Computed values

At the r2SCAN on r2SCAN+rVV10 geometries level, a surface Ir atom (bonded to 9 Ir, and to C and Ir of the adsorbate; 0.3 Å above the adsorbate-free surface's top heavy atom) beside intact adsorbed (1,3-cyclohexadiene)(methylcyclopentadienyl)iridium on bare Ir(111) slab (coverage 0.98 per nm²) (remark: partly dissociated, with a bond stretched by over 18%) shows a Bader atomic charge q(Ir) in the electronic ground state of 0.01 e and a net Bader charge of the core-ionized iridium atom, core-hole charge included of -0.15 e.